Simulation summary

r2SCAN+rVV10 predicts that AgAl₂Br₈ (C2/m, No. 12) has a bulk modulus K of 10 GPa.